First-principles data

SiO2 on Si(111), Si dangling bond (backed by three Si, a centre of the Pb family) near the interface, 0.8 Å into the Si from interface 2
functional: HISS
remark: one site in one model; the same calculation in HSE06 failed its lab check
E_t − E_v (+1/0), Si: 0.19 eV
E_t − E_v (0/-1), Si: 1.30 eV

polar o-Hf0.5Zr0.5O2 co-doped on the cation sublattice with Y (12.5%) and Ta (12.5%), zero stress, single Hf12Zr12Y4Ta4O64 SQS, homogeneous polarization switching via the tetragonal phase
functional: LDA
remark: the same calculation in r2SCAN+rVV10 missed its lab check; real films switch at far lower fields
theoretical intrinsic coercivity from the steepest slope of the polarization-reversal path, forward: 11.1 MV/cm
intrinsic E_c from the steepest slope of the path (backward): 11.7 MV/cm

gaseous IrF2Cl, name: chlorodifluoroiridium
functional: ωB97X-D3(BJ)
zero-point energy: 0.147 eV

first transition state in the aqueous cleavage of the Si-O bond of Si(CH(CH3)2)(OH)2-OSiH3 (a cluster model of a low-k film or a silane's monolayer) by HF with H3O⁺, 3 further explicit waters, etchant at 1 mol/L, its parts already together, associative path; at this point: Si-F forms and 2 H transfers
functional: B3LYP-D4/C-PCM
r(Si–O_leaving): 1.625 angstrom
imaginary frequency magnitude: 290 cm⁻¹
internuclear distance of the nascent Si–F bond: 2.214 angstrom
angle between the incoming and leaving groups at the reaction center: 83 degrees

amorphous oxide with a metal composition of In:Ga:Zn = 1:1:2, Zn atom (bonded to 4 O at 1.91 to 2.09 Å), sample 2, generated by quenching, no defect introduced
functional: r2SCAN
remark: such values missed their lab check; a learned potential made the glass; the sign means little, as η is near 1
⁶⁷Zn NQCC (C_Q): 28.6 MHz
EFG asymmetry parameter η: 0.92

gas-phase ion-pair formation e⁻ + AlBr3(SMe2) → AlBr2(SMe2)⁺ + Br⁻ + e⁻
functional: B2GP-PLYP-D3(BJ)//ωB97X-D3(BJ)
remark: not checked against measurements
0 K thermochemical threshold energy: 7.16 eV

reduced-density amorphous InGaZnO4 (ρ = 4.75 g cm⁻³), In atom (neighbours O at 2.06, 2.07, 2.12, 2.19 and 2.19 Å; nearest metal Ga at 2.90 Å; 4.53 Å from the defect) at an O vacancy (charge +1; the missing O was bonded to 2 In and 1 Ga; nearest metals Ga at 1.7 Å, In at 2.0 Å, In at 2.3 Å, Ga at 3.3 Å and Zn at 3.8 Å)
functional: LAK on r2SCAN geometries
remark: not checked against measurements; a learned potential made the glass; the isotropic part lacks core polarization; this form is never the stable one in HSE06
Fermi contact term for ¹¹⁵In: 46.9 MHz
¹¹⁵In hyperfine coupling tensor principal component (smallest in magnitude): 45.3 MHz
¹¹⁵In hyperfine coupling tensor principal component (intermediate in magnitude): 45.4 MHz
strongest principal hyperfine coupling to the indium-115 nucleus: 50.1 MHz

bare Rh(111) surface, C atom (in C6H14NSi; bonded to 3 H and C; one of 4 alike) of reacted SiH3(NiPr2) (split into C6H14NSi (on Rh) and 3 × H (on Rh)), adsorption density 1.01 nm⁻²
functional: r2SCAN on r2SCAN+rVV10 geometries
remark: other products may be lower
ground-state QTAIM charge of C: 0.09 e
full span of initial-state C 1s XPS shifts within the set of like atoms (highest − lowest): 0.10 eV

single Ni atom on freestanding 1H-TaS2 monolayer with one S vacancy in the top S layer, adsorbed from below
functional: rev-vdW-DF2
remark: the same calculation in r2SCAN+rVV10 missed its lab check
out-of-plane position relative to the sheet centre plane: -1.74 angstrom

pristine Cu(111), inhibitor layer of trimethylamine (bound by NMe3 → C3H8N* + ½ H2), surface cell area 1.48 nm², 0.7 molecules nm⁻²
functional: r2SCAN+rVV10
remark: this layer may not form
E_vac − E_F: 4.20 eV

gas-phase reaction Rh(MeCp)(chd) → Rh(cyclo[CH2CHCHCHCHCH]) + cyclo[C(CH3)CHCH2CHCH], chd: 1,3-cyclohexadiene
functional: CCSD(T)//PBE0-D3(BJ)
remark: the same calculation in ωB97M-V missed its lab check on main-group barriers; the saddle lies below the separated products
activation enthalpy ΔH‡ at 298 K, one step: 308.8 kJ/mol

gaseous IrClBr3⁺, singlet, cation of: tribromochloroiridium
functional: PBE0-D3(BJ)//ωB97X-D3(BJ)
ΔE(singlet → triplet) excluding zero-point energy: 0.40 eV

first transition state in the aqueous cleavage of the Si-N bond of Si(OH)3-N(SiH3)2 (a cluster model of silicon nitride) by HF with acetic acid, 3 further explicit waters, etchant at 1 mol/L, its parts already together, associative path; at this point: Si-F forms
functional: ωB97M-V/SMD//B3LYP-D4
WBI(Si–N_leaving): 0.75
intrinsic atomic orbital partial charge on the central silicon atom: 1.86 e
intrinsic atomic orbital (IAO) charge of the departing nitrogen: -1.33 e
Wiberg index for the partially formed Si-F bond: 0.17

Nb2N [P-31m], vacancy-mediated migration of Cu, substitutional on the Nb site, paired with V_Nb
functional: r2SCAN
remark: this method missed its lab check
activation energy of diffusion at a fixed vacancy concentration: 2.66 eV

amorphous oxide with a metal composition of In:Ga:Zn = 3:2:1, O atom (neighbours In at 2.07 Å (which has 4 O), In at 2.26 Å (6 O), In at 2.30 Å (5 O), In at 2.33 Å (5 O); 2.94 Å from the defect) at an O vacancy (charge +1; the missing O was bonded to 3 In; nearest metals In at 2.1 Å, In at 2.4 Å, In at 3.2 Å, In at 3.3 Å and Ga at 3.5 Å)
functional: LAK on r2SCAN geometries
remark: a learned potential made the glass; it may ionize in a larger cell; this form is never the stable one in HSE06
N_s↑ − N_s↓ in the atom's PAW sphere: 0.010 electrons
l = 1 projected spin population in the atom's PAW augmentation sphere: 0.019 electrons

SiO2/4H-SiC structure (polar faces) after nitridation, Si atom (bonded to 5 O at 1.65 to 1.74 Å; bonded to the added O; 1.9 Å into the amorphous SiO2 from the interface at the C face (000-1) of 4H-SiC) at interstitial O (charge -2; 0.6 Å into the amorphous SiO2 from the interface at the C face (000-1) of 4H-SiC) in a stack
functional: HSE06 ΔSCF
remark: atoms' shifts narrowly missed their lab check; one small model of the interface; a lower structure may be missing; the frozen core made Si's shifts 12% too large in test molecules
defect-induced shift in the Si 2p binding energy of the same atom: -1.85 eV